DFT results

Crystal	Space group	Case	Functional	Remark	Excess energy per unit surface area vs. the bulk and free H2 molecules [J/m2]
wurtzite silicon carbide	-	(11-20) slab, 9.2 Å film with H-terminated surfaces	MS2	doubtful: it includes the strain energy of another functional's geometry	-0.159
SnSi2Ge3	Imm2	(010) slab, 6.1 Å film with H-terminated surfaces	PET-OMat-S+D3(BJ) (machine-learned potential)	-	0.326
SnGeSi4	Imm2	(010) slab, 4.0 Å film with H-terminated surfaces	DFT-LDA	doubtful: it includes the strain energy of another functional's geometry	0.039
lonsdaleite germanium	-	(0001) slab, 16.7 Å film with H-terminated surfaces	PET-OMAD-S (machine-learned potential)	-	0.270
lonsdaleite-type tin	-	(0001) slab, 3.8 Å film with H-terminated surfaces	GGA-PBE	doubtful: it includes the strain energy of another functional's geometry	0.345
SnSi2	I41/amd	(101) slab, 12.0 Å film with H-terminated surfaces	PET-OMat-S (machine-learned potential)	-	0.113
SnGe4Si	Imm2	(100) surface, 6.1 Å film, hydrogen-capped	GGA-PBE	doubtful: it includes the strain energy of another functional's geometry	0.320
SiGe	R-3m	(0001) surface, 19.4 Å film, hydrogen-capped	DFT-LDA	-	0.160
SnGe2C3	Imm2	(010) slab, 5.0 Å film with H-terminated surfaces	r²SCAN	-	-0.270
diamond cubic Si	Fd-3m	(001) surface, 4.1 Å film, hydrogen-capped	LAK	doubtful: it includes the strain energy of another functional's geometry	0.358
Si3GeSn2	Imm2	(010) slab, 8.3 Å film with H-terminated surfaces	r²SCAN	doubtful: it includes the strain energy of another functional's geometry	0.263
SnSiGe2	C2/m	(001) surface, 21.3 Å film, hydrogen-capped	GGA-PBE	-	0.513